r2SCAN+rVV10 run on P4mm PbTiO₃(001) ferroelectric capacitor with RuO₂-terminated SrRuO₃(001) top and bottom electrodes in short circuit, PbO-terminated film of 17 cation planes between cubic perovskite SrRuO₃ electrodes strained to fit it, abrupt single-domain, a full Ca layer substituting the film's top terminal cations, P pointing toward the top electrode, counting from the bottom interface (remark: not checked against measurements) finished: out-of-plane polar cation-anion offset in cation plane 1 = 0.28 Å, out-of-plane polar cation-anion offset in cation plane 2 = 0.21 Å, out-of-plane polar cation-anion offset in cation plane 3 = 0.28 Å, out-of-plane polar cation-anion offset in cation plane 4 = 0.23 Å, out-of-plane polar cation-anion offset in cation plane 5 = 0.28 Å, out-of-plane polar cation-anion offset in cation plane 6 = 0.23 Å
r2SCAN+rVV10 run on TiC(001)/P4mm-PbZr₀.₅Ti₀.₅O₃(001)/TiC(001) capacitor under short-circuit boundary conditions, 16 cation planes thick, ending in (Zr,Ti)O2 below and PbO above, ordered alloy, rock-salt TiC strained to fit the film, abrupt single-domain model, polarized away from the top interface, planes counted from the interface that the polarization points away from (remark: not checked against measurements; the electrode is strained by up to 7.7%) finished: out-of-plane polar cation-anion offset in cation plane 1 = 0.42 Å, out-of-plane polar cation-anion offset in cation plane 2 = 0.28 Å, out-of-plane polar cation-anion offset in cation plane 3 = 0.40 Å, out-of-plane polar cation-anion offset in cation plane 4 = 0.30 Å, out-of-plane polar cation-anion offset in cation plane 5 = 0.39 Å, out-of-plane polar cation-anion offset in cation plane 6 = 0.30 Å
r2SCAN+rVV10 run on short-circuited Co(0001)/ZrO₂(111)/Co(0001) capacitor with a polar Pca2_1 film, 6 cation planes thick, hcp Co strained to fit the film, abrupt single-domain model, polarization counted from cubic fluorite, planes counted from the interface that the polarization points away from (remark: not checked against measurements; an electrode reconstructed) finished: out-of-plane polar cation-anion offset in cation plane 1 = 0.16 Å, out-of-plane polar cation-anion offset in cation plane 2 = 0.17 Å, out-of-plane polar cation-anion offset in cation plane 3 = 0.17 Å, out-of-plane polar cation-anion offset in cation plane 4 = 0.17 Å, out-of-plane polar cation-anion offset in cation plane 5 = 0.17 Å, out-of-plane polar cation-anion offset in cation plane 6 = 0.18 Å
r2SCAN+rVV10 run on a shorted capacitor of wurtzite Al0.75Y0.25N (0001) between C-ended TaC(111) electrodes, 8 cation planes thick, ordered alloy with zigzag chains of the rarer cation, rock-salt TaC strained to fit the film, abrupt single-domain model, planes counted from the interface that the polarization points away from (remark: not checked against measurements; the electrode is strained by up to 6.2%) finished: out-of-plane polar cation-anion offset in cation plane 1 = 0.48 Å, out-of-plane polar cation-anion offset in cation plane 2 = 0.62 Å, out-of-plane polar cation-anion offset in cation plane 3 = 0.60 Å, out-of-plane polar cation-anion offset in cation plane 4 = 0.59 Å, out-of-plane polar cation-anion offset in cation plane 5 = 0.59 Å, out-of-plane polar cation-anion offset in cation plane 6 = 0.60 Å
r2SCAN+rVV10 run on a shorted capacitor of wurtzite Zn0.67Mg0.33O (0001) between N-ended MoN(0001) electrodes, 8 cation planes thick, ordered alloy with zigzag chains of the rarer cation, NiAs-type MoN strained to fit the film, abrupt single-domain model, planes counted from the interface that the polarization points away from (remark: not checked against measurements; an electrode reconstructed) finished: out-of-plane polar cation-anion offset in cation plane 1 = 0.15 Å, out-of-plane polar cation-anion offset in cation plane 2 = 0.49 Å, out-of-plane polar cation-anion offset in cation plane 3 = 0.57 Å, out-of-plane polar cation-anion offset in cation plane 4 = 0.59 Å, out-of-plane polar cation-anion offset in cation plane 5 = 0.59 Å, out-of-plane polar cation-anion offset in cation plane 6 = 0.59 Å
r2SCAN+rVV10 run on capacitor stack at 0 V (film: wurtzite Al₀.₆₇Sc₀.₃₃N (0001), both electrodes: Ru (0001)), 8 cation planes thick, ordered alloy with zigzag chains of the rarer cation, hcp Ru strained to fit the film, abrupt single-domain model, with 2/3 N added for each outermost cation at its top interface, polarized away from the top interface, planes counted from the interface that the polarization points away from (remark: not checked against measurements) finished: out-of-plane polar cation-anion offset in cation plane 1 = 0.41 Å, out-of-plane polar cation-anion offset in cation plane 2 = 0.49 Å, out-of-plane polar cation-anion offset in cation plane 3 = 0.48 Å, out-of-plane polar cation-anion offset in cation plane 4 = 0.48 Å, out-of-plane polar cation-anion offset in cation plane 5 = 0.48 Å, out-of-plane polar cation-anion offset in cation plane 6 = 0.48 Å
r2SCAN+rVV10 run on Pt(111)/w-Al₀.₆₇Sc₀.₃₃N(0001)/Pt(111) capacitor in short circuit, 8 cation planes thick, ordered alloy with zigzag chains of the rarer cation, fcc Pt strained to fit the film, abrupt single-domain model, with Ga in place of all the outermost cations at its top interface, polarized away from the top interface, planes counted from the interface that the polarization points away from (remark: not checked against measurements) finished: out-of-plane polar cation-anion offset in cation plane 1 = 0.50 Å, out-of-plane polar cation-anion offset in cation plane 2 = 0.50 Å, out-of-plane polar cation-anion offset in cation plane 3 = 0.52 Å, out-of-plane polar cation-anion offset in cation plane 4 = 0.52 Å, out-of-plane polar cation-anion offset in cation plane 5 = 0.52 Å, out-of-plane polar cation-anion offset in cation plane 6 = 0.52 Å
r2SCAN+rVV10 run on shorted metal/ferroelectric/metal capacitor with P4mm PbTiO₃ (001) on SrO-ended SrRuO₃(001) (bottom) and under SrO-ended SrMoO₃(001) (top), 17 cation planes thick, ending in TiO2, cubic perovskite SrRuO3 and cubic perovskite SrMoO3 strained to fit the film, abrupt single-domain model, polarized away from the top interface, planes counted from the interface that the polarization points away from (remark: not checked against measurements) finished: out-of-plane polar cation-anion offset in cation plane 1 = 0.29 Å, out-of-plane polar cation-anion offset in cation plane 2 = 0.33 Å, out-of-plane polar cation-anion offset in cation plane 3 = 0.26 Å, out-of-plane polar cation-anion offset in cation plane 4 = 0.33 Å, out-of-plane polar cation-anion offset in cation plane 5 = 0.26 Å, out-of-plane polar cation-anion offset in cation plane 6 = 0.33 Å